Compound & System & Theory & Remark & log₁₀(k_−1/s⁻¹), reverse step, per site with θ = 1 for each reacting adsorbate, T = 300 °C \\
\hline
decomposition of surface-bound C$_{2}$H$_{2}$ to surface-bound CHC and H on Mo(110) with 10.7 coadsorbed O atoms per nm² & in-plane cell area 1.12 nm² & harmonic transition-state theory on RPBE//rev-vdW-DF2 & the layer rearranges into a lower form than its reference; the layer has a lower arrangement that the search missed; the layer rearranges into a higher form than its reference, and a lower one may exist & 4.9 \\
reaction H2* + Br* → HBr* + H* on Si-terminated hexagonal MoSi2(10-11) & - & harmonic transition-state theory on rev-vdW-DF2 & this method missed its lab check on barriers; DFT didn't follow the whole path & 8.7 \\
reaction Ru(acac)3* + H* → Ru(acac)2* + Hacac* on Ru(0001) & Hacac: acetylacetone (enol), acac: acetylacetonate & harmonic transition-state theory on r2SCAN+rVV10//rev-vdW-DF2 & the same calculation in rev-vdW-DF2 missed its lab check on barriers; only an estimate, as no saddle converged & -5.4 \\
the reaction TiF4* + Si* → TiF3* + SiF* on Si-terminated C49-TiSi2(021) (axes a < c < b) & - & harmonic transition-state theory on rev-vdW-DF2 & this method missed its lab check on barriers; the surface itself rearranges; DFT didn't follow the whole path & 1.6 \\
reaction Al(N(CH3)2)Cl* → AlCl* + N(CH3)2* on Al-terminated θ-CuAl2(001) & - & harmonic transition-state theory on RPBE//rev-vdW-DF2 & the surface itself rearranges; a lower minimum than the products' lies just after the saddle & 11.8 \\
CH$_{3}$NH$_{2}$* → CH$_{2}$NH$_{2}$* + H* on the Mo/N-terminated β-Mo$_{2}$N(001) surface & - & harmonic transition-state theory on optB88-vdW//rev-vdW-DF2 & the same calculation in rev-vdW-DF2 missed its lab check on barriers; the program warned about an electronic state & 4.1 \\
surface step CCN* ⟶ CN* + C* on the silicon-terminated (112) facet of tetragonal WSi$_{2}$ & - & harmonic transition-state theory on rev-vdW-DF2 & this method missed its lab check on barriers; the surface itself rearranges & 4.9 \\